Computed values

Calculations on Na2Ni2ZrS4 in P-1 with r2SCAN yield a formation energy of -1.2 eV per atom.
Calculations on B15BaK7O30Y2 in R32 with r2SCAN yield a hole mass (in the ab plane) of 6.1 m_e and a hole mass (along c) of 5.5 m_e.